{"formula": "MgPt6Pd", "sg": "Fm-3m", "case": "neutral Pd vacancy, 32-atom cell", "xc": "r2SCAN meta-GGA", "mean outward displacement of first-shell atoms from the defect site [Å]": -0.058, "maximum atomic displacement in the host lattice [Å]": 0.058}
{"formula": "In7PAs4Sb2", "sg": "P1", "case": "neutral antisite phosphorus on the arsenic sublattice (site 3 of 4), 28-atom supercell", "xc": "r2SCAN meta-GGA", "mean outward displacement of first-shell atoms from the defect site [Å]": -0.060, "maximum atomic displacement in the host lattice [Å]": 0.066}